GeSi7 (space group Pm), +2.4% uniaxial strain along [001]
functional: DFT (PBEsol)
volume: 20.7 Å³/atom

Ca₃In₂As₄ (space group Pnnm, No. 58)
functional: MACE-MPA-0 (machine-learned potential)
volume: 26.6 Å³/atom

Fe₂Ni₃ (space group R3̄m, No. 166), -0.75% biaxial strain in the (0001) plane
functional: MACE-MPA-0 (machine-learned potential)
volume: 11.3 Å³/atom

Sn₄Pb₉Si₃ (space group P3m1, No. 156)
functional: DFT (PBEsol)
volume: 34.9 Å³/atom